DFT results

Task: estimate the r²SCAN result for Y₂TiNbGe₂ (P4̄m2, #115).
Answer: d ln M/d ln V -0.09 and bulk modulus −V(∂P/∂V) 98.3 GPa

Task: estimate the r²SCAN result for Ba₃RhAg (P2₁/m, #11).
Answer: real part of the dielectric constant at a wavelength of 633 nm 2.2 and absorptive part ε2 of the complex permittivity for 633 nm light 12

Q: What does HSE06 give for Na₂CdPtO₄ (P2/m, #10)?
A: The calculated Eg^dir is 2.80 eV, the calculated SOC-corrected band gap is 2.32 eV and the calculated minimum vertical band gap in the presence of SOC is 2.81 eV.

Q: What does r2SCAN+rVV10 give for C₅H₃ClCuNS (P2₁/c, #14)?
A: The principal EFG component Vzz at the Cl site is 35.4 ×10²¹ V/m², the electric field gradient asymmetry η at the chlorine nucleus is 0.09, the unsigned quadrupole coupling constant (QCC) of Cl is 70.0 MHz and the highest pure quadrupole resonance frequency of chlorine is 35.0 MHz.

Task: estimate the GW (G0W0@r2SCAN) result for RbNaTiO₃ (C2/c, #15).
Answer: calculated Eg^dir 6.36 eV, Z_VBM 0.76, Z_CBM 0.76, calculated SOC-corrected band gap 6.31 eV and calculated minimum vertical band gap in the presence of SOC 6.36 eV

Task: estimate the r2SCAN+rVV10 result for K₂NdPmTe₄ (P2/m, #10).
Answer: ΔHf -1.7 eV atom⁻¹

Q: What does r²SCAN give for K₂Bi(CO₃)(PO₄) (P2₁/m, #11)?
A: The calculated band gap Eg is 4.5 eV.

Q: What does r2SCAN + spin-orbit coupling give for Sr₂PdO₄ (Pbam, #55)?
A: The r²SCAN energy gap with spin-orbit interaction is 0.84 eV.

Task: estimate the r²SCAN result for Sc₂Ir₃In (P3̄m1, #164).
Answer: bare conduction-electron plasma energy Ep 1.81 eV, lowest plasmon energy 13.62 eV, plasmonic quality factor −ε1/ε2 at 633 nm 0.25, absorptance averaged over the solar spectrum in the opaque limit 42 %, visible transmittance T_vis at a film thickness of 10 nm 32 % and spectral extent of optical hyperbolicity 0.00 eV

Q: What does HSE06 give for C₅H₁₁GdO₈ (P2₁/m, #11)?
A: The calculated band gap Eg is 6.8 eV.

Task: estimate the r²SCAN result for NbPd₂Au₆ (C2/m, #12).
Answer: average Bader charge of Nb 1.60 e, average Bader charge of Pd -0.12 e and average Bader charge of Au -0.23 e

Task: estimate the r2SCAN+U result for Co₃B₇O₁₃I (R3c, #161).
Answer: energy above hull (E_hull) 0.0 meV per atom, calculated density 4.33 g/cm3 and ΔHf (incl. SOC) -2.278 eV atom⁻¹

Task: estimate the r²SCAN result for LaTc4Ge2 (Cmmm).
Answer: real part of the dielectric constant at a wavelength of 633 nm 20 and absorptive part ε2 of the complex permittivity for 633 nm light 20

Q: What does r²SCAN give for Au₅Zn₇ (C2/m, #12)?
A: The NN Au–Zn separation is 2.56 Å.

Q: What does r²SCAN give for Zr₆RhPd (R3̄, #148)?
A: The principal EFG component Vzz at the Zr site is 13.0 ×10²¹ V/m², the electric field gradient asymmetry η at the zirconium nucleus is 0.23, the unsigned quadrupole coupling constant (QCC) of Zr is 55.2 MHz, the highest pure quadrupole resonance frequency of zirconium is 16.4 MHz, the principal EFG component Vzz at the Rh site is 3.65 ×10²¹ V/m² and the electric field gradient asymmetry η at the rhodium nucleus is 0.02.

Task: estimate the r²SCAN result for Ba2Pd6GaSn (C2/m).
Answer: modulus of rigidity (G) 26.1 GPa, Young modulus 70.1 GPa, lateral contraction ratio ν 0.34, calculated density 7.97 g/cm3, bulk modulus −V(∂P/∂V) 70.9 GPa and elastic anisotropy (universal index) 0.47

Task: estimate the r2SCAN+U result for Ba₂Ti₆O₁₃ (C2/m, #12).
Answer: maximum sphere-projected spin moment 0.48 Bohr magnetons

Task: estimate the r²SCAN result for Co₄MnS₈ (C2/m, #12).
Answer: mean atomic volume 16 Å³ per atom

Task: estimate the r²SCAN result for Sc₆As₂PSe₃ (C2/m, #12).
Answer: single-crystal elastic constant C11 190 GPa, single-crystal elastic constant C12 36.0 GPa, single-crystal elastic constant C13 39.4 GPa, single-crystal elastic constant C22 169 GPa, single-crystal elastic constant C23 67.7 GPa and single-crystal elastic constant C33 162 GPa

Task: estimate the r2SCAN+U result for MgV₂O₂F₆ (C2, #5).
Answer: conduction-band density-of-states effective mass 5.5 m₀, effective density of states for electrons at room temperature 3.2e+20 per cm³, energy offset of the next same-spin conduction band 0.39 eV, E_CBM(opposite spin) − E_CBM 0.86 eV, effective mass of holes 16 m₀ and m*_DOS,h 11 m₀

Q: What does r²SCAN give for CsBa(BH₄)₃ (P2₁2₁2, #18)?
A: The conduction-band density-of-states effective mass is 2.3 m₀, the effective density of states for electrons at room temperature is 8.5e+19 per cm³, the E_CB2 − E_CB1 is 0.00 eV, the effective mass of holes is 2.8 m₀, the m*_DOS,h is 7.6 m₀ and the effective density of states for holes at room temperature is 5.3e+20 per cm³.

Q: What does r²SCAN give for Sc₄As₃Te (Cmmm, #65)?
A: The bare conduction-electron plasma energy Ep is 3.59 eV, the minimum Drude plasma frequency over polarization directions is 3.43 eV, the lowest plasmon energy is 17.22 eV, the absorptance averaged over the solar spectrum in the opaque limit is 61 %, the visible transmittance T_vis at a film thickness of 10 nm is 38 % and the spectral extent of optical hyperbolicity is 0.00 eV.

Q: What does r²SCAN give for Na₃BrCl₂ (P3̄m1, #164)?
A: The Br 4p orbital occupancy per atom is 5.7, the occupied Br 4p band center relative to the valence band maximum is -0.90 eV, the Cl 3p orbital occupancy per atom is 5.8 and the occupied Cl 3p band center relative to the valence band maximum is -1.59 eV.

Task: estimate the r²SCAN result for Sc₄C₂O (R3̄m, #166).
Answer: intraband plasma frequency 2.71 eV, √⟨v_F²⟩ 3.59 ×10⁵ m/s, ρ0λ product 24.5 ×10⁻¹⁶ Ω m², minimum unscreened plasma frequency 0.85 eV, max. plasma freq. 3.27 eV and ρλ product along the best axis 16.9 ×10⁻¹⁶ Ω m²

Task: estimate the r²SCAN result for CuPdSe₂ (Pmna, #53).
Answer: mean atomic volume 21 Å³ per atom

Q: What does r2SCAN shifted to the HSE06 gap give for Na₃TcO₄ (P2/c, #13)?
A: The RI (λ = 589 nm, ⊥ ab plane) is 1.82, the refractive index n along [100] at λ = 589 nm is 1.93 and the refractive index n along [010] at λ = 589 nm is 2.41.

Q: What does r²SCAN give for Ti₂MnCoRh₂Ga₂ (P4̄m2, #115)?
A: The d ln M/d ln V is 1.05 and the bulk modulus −V(∂P/∂V) is 164 GPa.

Q: What does r²SCAN give for Nb₄WMn₅ (P4/mmm, #123)?
A: The intraband plasma frequency is 4.49 eV, the √⟨v_F²⟩ is 5.56 ×10⁵ m/s, the ρ0λ product is 14.1 ×10⁻¹⁶ Ω m², the minimum unscreened plasma frequency is 3.61 eV, the max. plasma freq. is 4.87 eV and the ρλ product along the best axis is 12.1 ×10⁻¹⁶ Ω m².

Q: What does r²SCAN give for SrLaS₂F (P4/nmm, #129)?
A: The conduction-band effective mass parallel to the ab plane is 0.33 m₀.

Task: estimate the r²SCAN result for Co₂Ga₃ (P3̄m1, #164).
Answer: calculated band gap Eg 0.0 eV

Q: What does r2SCAN+U+rVV10 give for KSrMn₂Br₈ (P3̄, #147)?
A: The ΔHf is -1.4 eV atom⁻¹.

Task: estimate the r²SCAN result for V4O5(AsO4)2 (P1).
Answer: single-crystal elastic constant C11 192 GPa, single-crystal elastic constant C12 74.8 GPa, single-crystal elastic constant C13 67.2 GPa, single-crystal elastic constant C22 172 GPa, single-crystal elastic constant C23 59.8 GPa and single-crystal elastic constant C33 247 GPa